DFT results

Calculations on Ag migration by the vacancy mechanism in ZrB2 (space group P6/mmm) (on Zr's site, paired with a vacancy of Zr, rich limits set by the pure elements or spontaneous vacancies, ignoring other compounds) with optB86b-vdW on r2SCAN geometries (remark: the same calculation in r2SCAN missed its lab check; may not be converged with the cell's size; diffusion in real samples may be far faster) yield an activation energy for diffusion including vacancy formation in the zirconium-rich limit of 10.01 eV and an activation energy for diffusion including vacancy formation in the boron-rich limit of 6.86 eV. Calculations on K diffusion by exchange with a vacancy in niobium carbide (NbC) (space group Fm-3m) (on Nb's site, paired with a vacancy of Nb, rich limits set by the pure elements or spontaneous vacancies, ignoring other compounds) with optB86b-vdW on r2SCAN geometries (remark: the same calculation in r2SCAN missed its lab check; may not be converged with the cell's size; an upper bound; diffusion in real samples may be far faster) yield an activation energy for diffusion including vacancy formation in the niobium-rich limit of 7.18 eV and an activation energy for diffusion including vacancy formation in the carbon-rich limit of 7.05 eV. With DFT (r2SCAN), we obtain for Na diffusion by exchange with a vacancy in Ta2AlC (space group P6_3/mmc) (on Al's site, paired with a vacancy of Al) (remark: this method missed its lab check; diffusion in real samples may be far faster) an activation energy for diffusion including the vacancy formation energy relative to bulk aluminum of 3.95 eV. With DFT (r2SCAN), we obtain for Cd diffusion by exchange with a vacancy in cobalt disilicide (CoSi2) (space group Fm-3m) (on Si's site, paired with a vacancy of Si, rich limits set by the pure elements or spontaneous vacancies, ignoring other compounds) (remark: this method missed its lab check; a structure wasn't relaxed in its final electronic state; diffusion in real samples may be far faster) an activation energy for diffusion including vacancy formation in the cobalt-rich limit of 2.58 eV and an activation energy for diffusion including vacancy formation in the silicon-rich limit of 3.20 eV. With PBEsol on r2SCAN geometries, we obtain for Pd diffusion by exchange with a vacancy in titanium monosilicide (TiSi) (space group Pnma) (on Ti's site, paired with a vacancy of Ti, axes b < c < a, rich limits set by the pure elements or spontaneous vacancies, ignoring other compounds) (remark: the same calculation in r2SCAN missed its lab check; diffusion in real samples may be far faster) an activation energy for diffusion including vacancy formation in the titanium-rich limit of 6.29 eV and an activation energy for diffusion including vacancy formation in the silicon-rich limit of 4.58 eV. With RPBE on r2SCAN geometries, we obtain for Be diffusion by exchange with a vacancy in tantalum nitride (TaN) (space group P-6m2) (on N's site, paired with a vacancy of N, rich limits set by the pure elements or spontaneous vacancies, ignoring other compounds) (remark: the same calculation in r2SCAN missed its lab check; may not be converged with the cell's size; diffusion in real samples may be far faster) an activation energy for diffusion including vacancy formation in the tantalum-rich limit of 4.96 eV and an activation energy for diffusion including vacancy formation in the nitrogen-rich limit of 6.85 eV. Calculations on vanadium diffusion by exchange with a vacancy in hafnium nitride (HfN) (space group Fm-3m) (on Hf's site, paired with a vacancy of Hf, rich limits set by the pure elements or spontaneous vacancies, ignoring other compounds) with RPBE on r2SCAN geometries (remark: the same calculation in r2SCAN missed its lab check; diffusion in real samples may be far faster) yield an activation energy for diffusion including vacancy formation in the hafnium-rich limit of 4.16 eV and an activation energy for diffusion including vacancy formation in the nitrogen-rich limit of 3.39 eV. Calculations on Ti migration by the vacancy mechanism in MoC (space group P-6m2) (on Mo's site, paired with a vacancy of Mo, rich limits set by the pure elements or spontaneous vacancies, ignoring other compounds) with optB86b-vdW on r2SCAN geometries (remark: the same calculation in r2SCAN missed its lab check; diffusion in real samples may be far faster) yield an activation energy for diffusion including vacancy formation in the molybdenum-rich limit of 8.87 eV and an activation energy for diffusion including vacancy formation in the carbon-rich limit of 8.42 eV. With PBEsol on r2SCAN geometries, we obtain for Ca diffusion by exchange with a vacancy in tantalum disilicide (TaSi2) (space group P6_222) (on Si's site, paired with a vacancy of Si, rich limits set by the pure elements or spontaneous vacancies, ignoring other compounds) (remark: the same calculation in r2SCAN missed its lab check; diffusion in real samples may be far faster) an activation energy for diffusion including vacancy formation in the tantalum-rich limit of 2.07 eV and an activation energy for diffusion including vacancy formation in the silicon-rich limit of 2.95 eV. With PBEsol on r2SCAN geometries, we obtain for Y diffusion by exchange with a vacancy in trinickel silicide (Ni3Si) (space group Pm-3m) (on Ni's site, paired with a vacancy of Ni, rich limits set by the pure elements or spontaneous vacancies, ignoring other compounds) (remark: the same calculation in r2SCAN missed its lab check; diffusion in real samples may be far faster) an activation energy for diffusion including vacancy formation in the nickel-rich limit of 2.30 eV and an activation energy for diffusion including vacancy formation in the silicon-rich limit of 1.59 eV. With PBEsol on r2SCAN geometries, we obtain for Bi diffusion by exchange with a vacancy in hafnium diboride (HfB2) (space group P6/mmm) (on Hf's site, paired with a vacancy of Hf, rich limits set by the pure elements or spontaneous vacancies, ignoring other compounds) (remark: the same calculation in r2SCAN missed its lab check; may not be converged with the cell's size; an upper bound; diffusion in real samples may be far faster) an activation energy for diffusion including vacancy formation in the hafnium-rich limit of 10.61 eV and an activation energy for diffusion including vacancy formation in the boron-rich limit of 7.38 eV. With DFT (r2SCAN), we obtain for Mg migration by the vacancy mechanism in NbAl3 (space group I4/mmm) (on Al's site, paired with a vacancy of Al, rich limits set by the pure elements or spontaneous vacancies, ignoring other compounds) (remark: this method missed its lab check; diffusion in real samples may be far faster) an activation energy for diffusion including vacancy formation in the niobium-rich limit of 3.00 eV and an activation energy for diffusion including vacancy formation in the aluminum-rich limit of 3.64 eV. With optB86b-vdW on r2SCAN geometries, we obtain for Hf diffusion by exchange with a vacancy in titanium disilicide (TiSi2) (space group Cmcm) (on Ti's site, paired with a vacancy of Ti, axes a < c < b, rich limits set by the pure elements or spontaneous vacancies, ignoring other compounds) (remark: the same calculation in r2SCAN missed its lab check; diffusion in real samples may be far faster) an activation energy for diffusion including vacancy formation in the titanium-rich limit of 8.10 eV and an activation energy for diffusion including vacancy formation in the silicon-rich limit of 6.40 eV. Calculations on Au migration by the vacancy mechanism in Mo3Si (space group Pm-3n) (on Mo's site, paired with a vacancy of Mo, rich limits set by the pure elements or spontaneous vacancies, ignoring other compounds) with DFT (r2SCAN) (remark: this method missed its lab check; an upper bound; diffusion in real samples may be far faster) yield an activation energy for diffusion including vacancy formation in the molybdenum-rich limit of 3.81 eV and an activation energy for diffusion including vacancy formation in the silicon-rich limit of 3.37 eV. Calculations on Ti diffusion by exchange with a vacancy in palladium silicide (Pd2Si) (space group P-62m) (on Pd's site, paired with a vacancy of Pd, rich limits set by the pure elements or spontaneous vacancies, ignoring other compounds) with PBEsol on r2SCAN geometries (remark: the same calculation in r2SCAN missed its lab check; diffusion in real samples may be far faster) yield an activation energy for diffusion including vacancy formation in the palladium-rich limit of 3.14 eV and an activation energy for diffusion including vacancy formation in the silicon-rich limit of 1.99 eV. With DFT (r2SCAN), we obtain for Al diffusion by exchange with a vacancy in niobium disilicide (NbSi2) (space group P6_222) (on Si's site, paired with a vacancy of Si, rich limits set by the pure elements or spontaneous vacancies, ignoring other compounds) (remark: this method missed its lab check; diffusion in real samples may be far faster) an activation energy for diffusion including vacancy formation in the niobium-rich limit of 2.49 eV and an activation energy for diffusion including vacancy formation in the silicon-rich limit of 3.29 eV. With RPBE on r2SCAN geometries, we obtain for Ni diffusion by exchange with a vacancy in zirconium carbide (ZrC) (space group Fm-3m) (on Zr's site, paired with a vacancy of Zr, rich limits set by the pure elements or spontaneous vacancies, ignoring other compounds) (remark: the same calculation in r2SCAN missed its lab check; a lower path may be missing; diffusion in real samples may be far faster) an activation energy for diffusion including vacancy formation in the zirconium-rich limit of 8.37 eV and an activation energy for diffusion including vacancy formation in the carbon-rich limit of 7.50 eV. Calculations on La diffusion by exchange with a vacancy in molybdenum mononitride (MoN) (space group Pnma) (on Mo's site, paired with a vacancy of Mo, axes b < c < a, rich limits set by the pure elements or spontaneous vacancies, ignoring other compounds) with optB86b-vdW on r2SCAN geometries (remark: the same calculation in r2SCAN missed its lab check; the perfect host can distort, which makes this less sure; a structure wasn't relaxed in its final electronic state; diffusion in real samples may be far faster) yield an activation energy for diffusion including vacancy formation in the molybdenum-rich limit of 3.10 eV and an activation energy for diffusion including vacancy formation in the nitrogen-rich limit of 2.02 eV.